Simulation summary

At the DFT-PBEsol level, Cu3Ge (space group I4/mmm) shows an ab-plane electron-phonon resistivity at 300 K of 6.517 μΩ cm, a ρ$_{ph}$(300 K) along c of 9.672 μΩ cm, a λ of 0.290 and a mean free path of electrons at 300 K of 13.40 nm.